Calculated properties

optB86b-vdW on r2SCAN geometries gives dissolved Mn in NbN (space group P-6m2) (rich limits set by the pure elements or spontaneous vacancies, ignoring other compounds) (remark: the same calculation in r2SCAN missed its lab check) an equilibrium E<sub>a</sub> for Nb-vacancy-assisted diffusion from the ground-state site, Nb-rich of 6.23 eV and an activation energy for Nb-vacancy-mediated diffusion at equilibrium under N-rich conditions, referenced to the most stable site of 3.56 eV.